Simulation summary

According to r2SCAN meta-GGA, Ru₃Pt on an alumina substrate (remark: a learned potential made the glass) has a vacuum WF of the gate electrode with the dielectric removed of 4.80 eV and an unrelaxed W_ad of 1.42 J m⁻². At the r2SCAN meta-GGA level, Hf₃Al on a hafnium silicate substrate (remark: a learned potential made the glass) shows a vacuum WF of the gate electrode with the dielectric removed of 3.48 eV and an unrelaxed W_ad of 2.48 J m⁻². At the r2SCAN meta-GGA level, molybdenum on a hafnium silicate substrate (remark: a learned potential made the glass) shows a vacuum WF of the gate electrode with the dielectric removed of 3.94 eV and an unrelaxed W_ad of 1.59 J m⁻². According to r2SCAN meta-GGA, Au3W on amorphous Al2O3 (remark: a learned potential made the glass) has a vacuum WF of the gate electrode with the dielectric removed of 4.82 eV and an unrelaxed W_ad of 0.604 J m⁻². At the r2SCAN meta-GGA level, BiRe on a zirconia substrate (remark: a learned potential made the glass) shows a vacuum WF of the gate electrode with the dielectric removed of 3.96 eV and an unrelaxed W_ad of 0.144 J m⁻². According to r2SCAN meta-GGA, AlLu on amorphous ZrO2 (remark: a learned potential made the glass) has a vacuum WF of the gate electrode with the dielectric removed of 3.23 eV and an unrelaxed W_ad of 3.64 J m⁻². According to r2SCAN meta-GGA, cobalt on a hafnium oxide substrate (remark: a learned potential made the glass) has a vacuum WF of the gate electrode with the dielectric removed of 4.31 eV and an unrelaxed W_ad of 2.12 J m⁻². At the r2SCAN meta-GGA level, CaCd on an alumina substrate (remark: a learned potential made the glass) shows a vacuum WF of the gate electrode with the dielectric removed of 2.75 eV and an unrelaxed W_ad of 2.35 J m⁻².